[HISS] Au on Si's site near the interface of pseudomorphic Si0.75Ge0.25 on Si(001), 2.1 Å into the Si0.75Ge0.25 from interface 1, at a site bonded to 4 Si (remark: one site in one model): E_t − E_v (+1/0), Si0.75Ge0.25 = 0.15 eV, E_t − E_v (0/-1), Si0.75Ge0.25 = 0.49 eV, E_t − E_v (-1/-2), Si0.75Ge0.25 = 1.11 eV
[r²SCAN] N on Si's site with added H near the interface of SiO2 on Si0.75Ge0.25(001) strained to Si, 2.4 Å into the Si0.75Ge0.25 from interface 1 (remark: one site in one model; one charge is only metastable; includes a wider rearrangement of the stack; the same calculation in HSE06 missed its lab check): E_t − E_v (+1/0), Si0.75Ge0.25 = -0.32 eV
[HSE] H_i near the HfO2/SiO2/Si0.75Ge0.25(001) interface (Si0.75Ge0.25 strained to Si), 0.3 Å into the amorphous SiO2 from interface 4, the lower (001) face of Si0.75Ge0.25 against SiO2, bonded to 1 O at charge +1, bonded to 1 Si at charge -1 (remark: one site in one model; not converged with the cell's size; its depth differs with its charge; this method missed its lab check): E_t − E_v (+1/-1), Si0.75Ge0.25 = 0.16 eV, trap level (+1/-1) below E_C of Si0.75Ge0.25 = 0.75 eV, Fermi level above the amorphous HfO2 VBM at which charge states +1 and -1 have equal formation energy = 3.67 eV, depth of the (+1/-1) defect level below the conduction band edge of amorphous HfO2 = 1.88 eV, Fermi level above the amorphous SiO2 VBM at which charge states +1 and -1 have equal formation energy = 4.24 eV, depth of the (+1/-1) defect level below the conduction band edge of amorphous SiO2 = 3.23 eV